Task: estimate the RPBE on rescaled PBEsol geometries result for the step along [1-12] on the (110) surface of Ir (space group Fm-3m) (unreconstructed, one layer high, from the vicinal (5 3 -1) surface with terraces 4.4 Å wide) (remark: the same calculation in r2SCAN+rVV10 missed its lab check).
Answer: formation energy per step-edge period 282 meV and step energy per unit length 59.2 meV/Å